Computed values

Q: What does r2SCAN give for a Bi-on-Pd substitution in B2 PdAl (Pm-3m, no. 221) (substitution level 1/16) (remark: doubtful)?
A: The energy of substitution is 4.42 eV.

Q: What does r2SCAN give for Y3Al3In2N8 (P2/m, no. 10)?
A: The volume per atom is 12.2 Å^3/atom.

Task: estimate the HSE06 result for a neutral As vacancy (site 1 of 4) in Ga7P3As4 (Imm2) (28-atom cell).
Answer: theoretical largest gap near E_F 0.439 eV and theoretical E_LUMO − E_HOMO 0.000 eV

Q: What does HSE06 give for YCuSe2(11-20) (P3m1, no. 156) (slab thickness = 4.0 Å)?
A: The theoretical minimum direct energy gap is 2.948 eV.

Task: estimate the r2SCAN result for NbNi2Al (P6_3/mmc, no. 194).
Answer: formation energy per atom -0.47 eV/atom

Q: What does PBEsol give for the (001) surface of AgCuAu2Sn2 (Immm) (6.8 Å film) (remark: doubtful)?
A: The DOS near E_F (about ±0.2 eV) is 0.411 states/eV per atom.

Task: estimate the PET-MAD-S 1.6 (machine-learned potential) result for BeCd3Te3Se (R3m, no. 160).
Answer: formation energy per atom -0.59 eV/atom

Task: estimate the PBEsol+DMFT result for a neutral Sr vacancy defect in SrRh4P3 (P4/mmm, no. 123) (32-atom host supercell).
Answer: largest long-lived d-shell local moment in the paramagnetic state 0.046 μB and largest instantaneous d-electron local moment 1.207 μB

Q: What does HSE06 give for Au substituting for Pd (next to 1 As) in V2Pd8As (P-1) (1 in 24)?
A: The energy of substitution is 0.70 eV.

Q: What does PET-MAD-S 1.6 (machine-learned potential) give for Li2NbF6 (P-31m, no. 162)?
A: The formation energy per atom is -3.23 eV/atom.

Q: What does r2SCAN give for a B-on-O substitution (next to 1 Al and 2 W) in WAlO4 (Cmmm, no. 65) (25% B doping)?
A: The DOS near E_F (about ±0.4 eV) is 0.288 states/eV per atom.

Q: What does HSE06 give for TaW5(100) (C2/m, no. 12) (slab thickness = 19.0 Å)?
A: The theoretical E_gap is 0.00 eV.

Q: What does rVV10 give for ZrBr2I2 (C2/c, no. 15)?
A: The cell length a is 13.03 Å, the b lattice parameter is 7.938 Å and the c lattice constant is 7.014 Å.

Task: estimate the HSE06 result for Ge substituting for Ga (site 2 of 3) in Ca2Au3Ga4Al (C222) (1 in 12).
Answer: energy of substitution 0.38 eV

Task: estimate the BEEF-vdW result for a neutral Si vacancy (site 2 of 3) in Ru6ZnSi5 (C2/m) (24-atom cell).
Answer: DOS near E_F (about ±0.4 eV) 0.594 states/eV per atom

Task: estimate the HSE06 result for Nb2WCrC2(110) (P4mm, no. 99) (slab thickness = 11.1 Å).
Answer: E_vac − E_F 4.52 eV